Within r²SCAN, Fr5TlF6 (C2/m) is found to have a theoretical band gap of 5.2 eV.
Ca2Zn3Ga4Sn (P-4m2) was studied in r²SCAN, where its volume equals 20 Å³/atom.